crystal, system, theory, remark, lower bound on log₁₀(r_TaN(100)/r_SiO2) at 150 °C, lower bound on log₁₀(r_TaN(100)/r_SiO2) at 250 °C, lower bound on log₁₀(r_TaN(100)/r_SiO2) at 350 °C, upper limit of the common logarithm of the ratio of the uptake rate on the (100) surface of TaN to that on SiO2 at 150 °C, upper limit of the common logarithm of the ratio of the uptake rate on the (100) surface of TaN to that on SiO2 at 250 °C, upper limit of the common logarithm of the ratio of the uptake rate on the (100) surface of TaN to that on SiO2 at 350 °C
"bare cubic TaN(100), distorted versus amorphous SiO2 with 4.1 OH per nm²", "initial uptake of (benzene)(1,3-cyclohexadiene)ruthenium with no inhibitor, precursor at 10 Pa", transition-state theory on optB88-vdW//r²SCAN+rVV10 (no better than guessing on published processes), "r2SCAN+rVV10 missed its lab check on sticking probabilities; first steps on ideal surfaces, not a film's selectivity; one patch of a glass that a learned potential made; the limits are for a further step that takes 1 s or no time; the slab has a lower form; this approach missed its lab check on selectivity; uptake on SiO2 may be too low; uptake on TaN(100) may be too high", 0.0, 0.6, 1.3, 1.1, 4.5, 6.9